First-principles data

r2SCAN+rVV10 predicts that the (100) surface of Mg2SnSe4 (Pnma) (ending in Mg over 2 Se, from the bulk band edges) has an EA of 4.89 eV.
r2SCAN+rVV10 predicts that CsDyCdTe$_{3}$(010) surface (Cmcm) (terminated by a half-occupied layer of Cs, with 2 Te beneath, from the bulk band edges) (remark: 4f levels left out) has an EA of 1.02 eV.
HSE06 gives hexagonal neodymium phosphate(10$\bar{1}$0) surface (terminated by 2 O, with 2 O and Nd$_{2}$P$_{2}$ beneath, from the bulk band edges) (remark: 4f levels left out) an EA of 1.60 eV.
HSE06 predicts that YMgInTe$_{3}$(010) surface (Cmcm) (In-terminated, with 2 Te beneath, from the bulk band edges) has an EA of 3.03 eV.
r2SCAN gives Bi$_{4}$V$_{2}$O$_{11}$(111) surface (Cm) (terminated by a half-occupied layer of O, with Bi and Bi beneath, from the bulk band edges) an EA of 2.88 eV.
r2SCAN+rVV10 predicts that the (001) surface plane of potassium oxopentachloromolybdate(V) (Pnma) (Cl-terminated, with OCl and Cl beneath, from the bulk band edges) has an EA of 4.72 eV.
HSE06 predicts that ordered CuIn$_{0.5}$Ga$_{0.5}$Te$_{2}$(101) surface (I$\bar{4}$) (Te-terminated, with Ga beneath, from the bulk band edges) has an EA of 3.99 eV.
r2SCAN+U predicts that CsMn$_{2}$V$_{2}$O$_{7}$Cl(001) surface (Pma2) (Cs-terminated, with 2 O beneath, from the bulk band edges) has an EA of 1.26 eV.
HSE06 gives the (01-12) surface of Rb4CdBr6 (R-3c) (ending in Br over 2 Rb, from the bulk band edges) an EA of 2.77 eV.
HSE06 gives Pb$_{3}$O(OH)$_{2}$I$_{2}$(001) surface (C2/m) (I-terminated, with Pb beneath, from the bulk band edges) an EA of 3.60 eV.
r2SCAN gives stannite-type Cu$_{2}$HgGeS$_{4}$(110) surface (terminated by a half-occupied layer of Cu, with S beneath, from the bulk band edges) an EA of 5.18 eV.
r2SCAN+U+rVV10 predicts that C$_{2}$H$_{7}$FeO$_{8}$P(010) surface (P2$_{1}$/c) (H-terminated, with O beneath, from the bulk band edges) has an EA of 1.63 eV.